With r2SCAN+rVV10, we obtain for a freestanding (010)-oriented HfO₂ thin film 6 cation layers thick, cut from the ferroelectric orthorhombic Pca2_1 phase (polar axis c, in-plane lattice relaxed, with areas as cut, bare) (remark: not checked against measurements) an average bond length in cation layer 1 from the surface (averaged over both surfaces) of 2.075 angstrom, an average bond length in cation layer 2 from the surface (averaged over both surfaces) of 2.129 angstrom and an average bond length in cation layer 3 from the surface (averaged over both surfaces) of 2.137 angstrom. Calculations on a substrate-free Hf₀.₅Zr₀.₅O₂ film 6 cation layers thick, cut parallel to the (100) plane of the monoclinic P21/c crystal (Hf and Zr in alternate planes, with 1 × (O replaced by 2 F) on each face per 27 Å² cell) with r2SCAN+rVV10 (remark: not checked against measurements) yield a mean cation–anion bond length in cation layer 1 (numbered from the higher-vacuum-level side) of 2.065 angstrom, a mean cation–anion bond length in cation layer 2 (numbered from the higher-vacuum-level side) of 2.135 angstrom, a mean cation–anion bond length in cation layer 3 (numbered from the higher-vacuum-level side) of 2.134 angstrom, a mean cation–anion bond length in cation layer 4 (numbered from the higher-vacuum-level side) of 2.134 angstrom, a mean cation–anion bond length in cation layer 5 (numbered from the higher-vacuum-level side) of 2.133 angstrom and a mean cation–anion bond length in cation layer 6 (numbered from the higher-vacuum-level side) of 2.082 angstrom. With r2SCAN+rVV10, we obtain for a substrate-free ZrO₂ film 7 cation layers thick, cut parallel to the (100) plane of the monoclinic P21/c crystal (bare) (remark: not checked against measurements) a mean cation–anion bond length in cation layer 1 (numbered from the higher-vacuum-level side) of 2.086 angstrom, a mean cation–anion bond length in cation layer 2 (numbered from the higher-vacuum-level side) of 2.140 angstrom, a mean cation–anion bond length in cation layer 3 (numbered from the higher-vacuum-level side) of 2.144 angstrom, a mean cation–anion bond length in cation layer 4 (numbered from the higher-vacuum-level side) of 2.144 angstrom, a mean cation–anion bond length in cation layer 5 (numbered from the higher-vacuum-level side) of 2.142 angstrom and a mean cation–anion bond length in cation layer 6 (numbered from the higher-vacuum-level side) of 2.158 angstrom. Calculations on a free-standing (100)-cut slab of Pbca TiO₂ (brookite) containing 3 layers of metal atoms (indexed on a 9.2 × 5.4 × 5.1 Å cell, bare) with r2SCAN+rVV10 (remark: not checked against measurements) yield a mean cation–anion bond length in cation layer 1 (numbered from the higher-vacuum-level side) of 1.861 angstrom, a mean cation–anion bond length in cation layer 2 (numbered from the higher-vacuum-level side) of 1.935 angstrom and a mean cation–anion bond length in cation layer 3 (numbered from the higher-vacuum-level side) of 1.852 angstrom. With r2SCAN+rVV10, we obtain for a free-standing (100) film of 4 cation layers cut from body-centred tetragonal (P42/mnm) GaN (indexed on a 5.5 × 5.5 × 3.2 Å cell, bare) (remark: not checked against measurements) an average bond length in cation layer 1 from the surface (averaged over both surfaces) of 1.895 angstrom and an average bond length in cation layer 2 from the surface (averaged over both surfaces) of 1.940 angstrom. Calculations on a free-standing (110) film of 12 cation layers cut from zinc blende (F-43m) AlN (indexed on a 4.4 × 4.4 × 4.4 Å cell, bare) with r2SCAN+rVV10 (remark: not checked against measurements) yield an average bond length in cation layer 1 from the surface (averaged over both surfaces) of 1.801 angstrom, an average bond length in cation layer 2 from the surface (averaged over both surfaces) of 1.885 angstrom, an average bond length in cation layer 3 from the surface (averaged over both surfaces) of 1.894 angstrom, an average bond length in cation layer 4 from the surface (averaged over both surfaces) of 1.889 angstrom, an average bond length in cation layer 5 from the surface (averaged over both surfaces) of 1.889 angstrom and an average bond length in cation layer 6 from the surface (averaged over both surfaces) of 1.889 angstrom. Calculations on a theta-Al₂O₃ (100) slab model (space group C2/m, 6 cation layers, no substrate) (indexed on a 11.8 × 2.9 × 5.6 Å cell, 2×1 cell, with 1 NH3 taken up on each face per 33 Å² cell) with r2SCAN+rVV10 (remark: not checked against measurements) yield an average bond length in cation layer 1 from the surface (averaged over both surfaces) of 1.855 angstrom, an average bond length in cation layer 2 from the surface (averaged over both surfaces) of 1.849 angstrom and an average bond length in cation layer 3 from the surface (averaged over both surfaces) of 1.850 angstrom. With r2SCAN+rVV10, we obtain for a free-standing (100) film of 6 cation layers cut from α-PbO2-type (Pbcn) SnO2 (indexed on a 4.7 × 5.7 × 5.2 Å cell, bare) (remark: not checked against measurements) an average bond length in cation layer 1 from the surface (averaged over both surfaces) of 2.022 angstrom, an average bond length in cation layer 2 from the surface (averaged over both surfaces) of 2.060 angstrom and an average bond length in cation layer 3 from the surface (averaged over both surfaces) of 2.063 angstrom. Calculations on a (110)-cut slab of B1-MgO (Fm-3m) with 10 cationic layers and vacuum on both sides (in-plane lattice relaxed, with areas as cut, bare) with r2SCAN+rVV10 (remark: not checked against measurements) yield an average bond length in cation layer 1 from the surface (averaged over both surfaces) of 2.027 angstrom, an average bond length in cation layer 2 from the surface (averaged over both surfaces) of 2.071 angstrom, an average bond length in cation layer 3 from the surface (averaged over both surfaces) of 2.090 angstrom, an average bond length in cation layer 4 from the surface (averaged over both surfaces) of 2.087 angstrom and an average bond length in cation layer 5 from the surface (averaged over both surfaces) of 2.088 angstrom. Calculations on a free-standing (101)-cut membrane of rutile-structured GeO₂ (P42/mnm) comprising 6 cationic layers (2×1 cell, with 2 H2O taken up on each face per 46 Å² cell) with r2SCAN+rVV10 (remark: not checked against measurements) yield an average bond length in cation layer 1 from the surface (averaged over both surfaces) of 1.875 angstrom, an average bond length in cation layer 2 from the surface (averaged over both surfaces) of 1.887 angstrom and an average bond length in cation layer 3 from the surface (averaged over both surfaces) of 1.887 angstrom. Calculations on a free-standing β-Ga₂O₃ (001) slab (C2/m phase) with 6 cation layers (indexed on a 12.2 × 3.0 × 5.8 Å cell, 2×1 cell, with 4 HF taken up on each face per 37 Å² cell) with r2SCAN+rVV10 (remark: not checked against measurements) yield an average bond length in cation layer 1 from the surface (averaged over both surfaces) of 1.912 angstrom, an average bond length in cation layer 2 from the surface (averaged over both surfaces) of 1.930 angstrom and an average bond length in cation layer 3 from the surface (averaged over both surfaces) of 1.930 angstrom. With r2SCAN+rVV10, we obtain for an unsupported (101̄0) nanosheet of 6 cation layers taken from the wurtzite polymorph of ZnO (P6_3mc) (at +2% biaxial strain, bare) (remark: not checked against measurements) an average bond length in cation layer 1 from the surface (averaged over both surfaces) of 1.932 angstrom, an average bond length in cation layer 2 from the surface (averaged over both surfaces) of 1.980 angstrom and an average bond length in cation layer 3 from the surface (averaged over both surfaces) of 1.980 angstrom.